- an O vacancy in amorphous In-Ga oxide (In:Ga = 3:1), 180-atom sample no. 6: HISS + transition-state theory with r2SCAN prefactors (remark: a learned potential made the glass; not checked against measurements; corrected for the glass's own relaxation) log10 of the effective defect diffusivity in cm²/s at 300 °C, Fermi level at the conduction band minimum, including trapping at charge 0 -12.7
- Al substituting for Co at the coincidence interface of Si-terminated CoSi2(111) with Ta-terminated WC-type TaN(0001), one solute atom per 0.86 nm², matched at 7:12 surface cells, rotated by 10.9°, TaN strained by -2.2% and -2.2%: DFT (r2SCAN) (remark: not checked against measurements; an idealized interface, with no sites tried inside the TaN; the conductor would break within itself first) ΔE_seg (substitutional site in bulk CoSi2 → TaN fracture surface, < 0 if bound) -1.08 eV
- a single O adatom on Ru(0001): DFT (PBEsol) (remark: not checked against measurements) adsorption energy referenced to the isolated gas-phase atom (negative if bound) -6.497 eV
- otherwise H-covered diamond(001)-2×1, reaction Cl* + H* → HCl(g) (recombinative desorption) at the two atoms of one dimer (C-Cl and C-H), 1.01 nm² cell: r2SCAN+rVV10 (remark: not checked against measurements) reaction energy with products at infinite separation 3.23 eV
- gas-phase dissociative ionization e⁻ + ZnEt(OSiH3) → ZnEt⁺ + SiH3O + 2 e⁻: B2GP-PLYP-D3(BJ)//ωB97X-D3(BJ) (remark: not checked against measurements) thermodynamic energy threshold E_thr at 0 K 11.62 eV
- (101) face of alpha-cristobalite SiO2 carrying 4.9 hydroxyls per square nanometre as single silanols, surface O atom (bonded to H and Si, and to Hf of the adsorbate; donating an H bond to O; 0.1 Å below the adsorbate-free surface's top heavy atom) beside the adsorbed product of the step O-H* + HfBr4 → O-HfBr3* + HBr, coverage 0.61 per nm²: r2SCAN ΔSCF on r2SCAN+rVV10 geometries (remark: its lab check passed, but had no case like this; the product may have lower forms) binding energy Eb of the oxygen 1s level with respect to the vacuum level of the surface without adsorbates (calibrated to one measured line) 539.25 eV, oxygen 1s core-electron binding energy shift (ΔCEBE) from the same level in the substrate 1.28 eV, initial-state component of the O 1s binding energy shift with respect to the substrate line 1.27 eV, ΔBE_final(O 1s) vs. substrate peak 0.01 eV
- alpha-Al2O3 in R-3c, Sb replacing Al, net spin 1 μB at charge +1 and 0 μB at charge 0: DFT (r2SCAN) (remark: one charge is never the lowest (negative U); such energies were too low in their lab check) Eem^vert (e⁻ capture, initial q = +1) 2.33 eV, E_abs for electron photoemission to the conduction band from q = 0 (vertical) 5.20 eV, vertical emission energy for radiative hole capture at charge state 0 1.95 eV, vertical optical transition energy for hole ionization at q = +1 4.82 eV
- gas-phase reaction [Ga(OtBu)3]2 → 2 Ga(OtBu)3: ωB97M-V//PBE0-D3(BJ) (remark: not checked against measurements) dissociation enthalpy at 298 K 211.8 kJ mol⁻¹, free energy change ΔG for the reaction at 298 K, 1 bar 145 kJ mol⁻¹, free energy change ΔG for the reaction at 500 K, 1 bar 100 kJ mol⁻¹, free energy change ΔG for the reaction at 700 K, 1 bar 56 kJ mol⁻¹
- SiH3(NMe2) adsorbed on bare bixbyite In2O3(111), coverage 0.56 per nm², intact: r2SCAN+rVV10 (remark: partly dissociated, with a bond stretched by over 18%; at best metastable, as a reacted form is lower in r2SCAN+rVV10) total Bader charge summed over the adsorbate atoms, net of nuclear charge 0.34 e, vacuum energy level shift on adsorption -0.16 eV
- AlLa3C in Pm-3m, r2SCAN structure: DFT (PBEsol) vF (Fermi-surface average) 3.48 ×10⁵ m/s
- the gas-phase dissociative electron attachment e⁻ + HSO2 → S(O)H⁻ + O: CCSD(T)//ωB97X-D3(BJ) (remark: not checked against measurements) thermodynamic energy threshold E_thr at 0 K 2.48 eV
- ZnO in P63mc, I1 stacking fault on (0001): DFT (r2SCAN) (remark: not checked against measurements) planar fault energy 34.1 mJ/m², unrelaxed fault energy 34.4 mJ/m²